When the etch step (*O)Si(CH3)3 + HCl(g) → (*O)SiCl(CH3)2 + CH4(g) (HCl replacing CH3) on α-cristobalite SiO2(101) with surface densities of 2.4 × 10^14 cm⁻² OSiMe3 and 2.4 × 10^14 cm⁻² OH (1.63 nm² supercell) is calculated with r2SCAN+rVV10 (remark: this method missed its lab check on barriers), the barrier height measured from the adsorbed state is 1.77 eV, the relative energy of the transition state, with the separated reactants as zero is 1.28 eV, the reverse activation energy from the adsorbed products is 2.72 eV and the effective barrier including desorption, defined as the largest rise from any state to a later state is 1.77 eV.
We ran r2SCAN+rVV10 on the etch step (*Si)2(*SiH)SiF + HF(g) + NH3(g) → (*Si)2SiF2 + *SiH2 + NH3(g) (HF breaking the Si-Si dimer bond, with NH3 as the proton's relay) on Si(100) 2×1 with both atoms of every dimer bearing one H (1.18 nm² supercell) (remark: this method missed its lab check on barriers; a higher saddle may lie on the way; the saddle covers only a later part of the step) and found that its barrier height measured from the adsorbed state is 0.44 eV and its relative energy of the transition state, with the separated reactants as zero is -0.58 eV.
When the reaction AsH3(g) → AsH2* + H* (dissociative adsorption; AsH2 goes to the Si atom and H to the Ge atom) at two bonded surface atoms (bare Si and bare Ge) on otherwise hydrogen-terminated Si(110) surface (1.25 nm² supercell) is calculated with rev-vdW-DF2//r2SCAN+rVV10 (remark: r2SCAN+rVV10 missed its lab check on barriers), the ΔE‡ (from the adsorbed state) is 0.55 eV, the ΔE‡ measured from the infinitely separated reactants is -0.09 eV and the reverse activation energy is 1.73 eV.
When the reaction Mo(NtBu)2(NMe2)* + H2 → MoH(NtBu)2* + HNMe2 on amorphous Si3N4 with 4.3 NH2 and 4.3 NH per nm², carrying the product of N-H* + Mo(NtBu)2(NMe2)2 → N-Mo(NtBu)2(NMe2)* + HNMe2 (surface cell area 2.33 nm²) is calculated with HSE06-D3(BJ)//r2SCAN+rVV10 (remark: not checked against measurements; its edge-sharing tetrahedra may be unusually reactive; one patch of a glass that a learned potential made; the adsorbed and transition states count from slightly different forms of the surface; the reference surface relaxed to a lower form; the slab has a lower form), the barrier height measured from the adsorbed state is 1.38 eV.
When the reaction GeH3* → GeH* + H2(g) (elimination from an adsorbed fragment; the group's H leaves with one of its own H atoms) at the two atoms of one dimer (Ge-GeH3 and Ge-H) on otherwise H-covered Ge(001)-2×1 (2.56 nm² cell) is calculated with r2SCAN+rVV10 (remark: not checked against measurements; a higher saddle may lie on the way; the surface rearranged as it relaxed), the energy barrier is 1.74 eV and the reverse activation energy from the adsorbed products is 0.38 eV.